{"formula": "MnNiF6", "sg": "R-3", "case": "(11-20) surface, 9.9 Å film", "xc": "PBEsol", "highest spin moment of any atom [μ_B]": 2.648}
{"formula": "tetragonal CuO₂Sr", "case": "Re substitutional on Sr, 1 in 8", "xc": "HSE06", "remark": "doubtful: differences from other cells or methods may come from unequal k-meshes, smearings or other settings", "highest spin moment of any atom [μ_B]": 1.411}